| formula | space group | system | method | remark | highest optical phonon frequency at Γ [cm^-1] |
|---|---|---|---|---|---|
| ordered MgMnSe$_{0.5}$Te$_{1.5}$ | P$\bar{4}$m2 | lattice parameters set to Mg$_{2}$Zn$_{2}$SeTe$_{3}$ values | DFT (PBEsol) | without LO-TO splitting | 310 |
| SrYAgTe$_{3}$ | Cmcm | lattice parameters set to BaYAgTe$_{3}$ values | DFT (r2SCAN) | without LO-TO splitting | 159 |
| SnVAsO$_{6}$ | P312 | - | hybrid DFT (HSE06) | not the ground state; without LO-TO splitting | 752 |
| Sr2RuAlO6 | Fm-3m | +0.5% biaxial strain in the (001) plane | hybrid DFT (HSE06) | not the ground state; without LO-TO splitting | 834 |